Calculated properties

Crystal	System	Theory	Remark	Detachment energy of hydrogen as a free atom, with the charge state staying at 0 [eV]
•N≡Si2Ga dangling bond with an added H, near the interface of Si₃N₄ on polar-face GaN	depth 1.3 Å in a-Si₃N₄ from interface 1 with the Ga face (0001) of GaN	r2SCAN	one site in one model; the carrier is trapped on other atoms nearby; a lower structure may be missing; a form with H as a separate proton is probably lower; not checked against measurements	4.36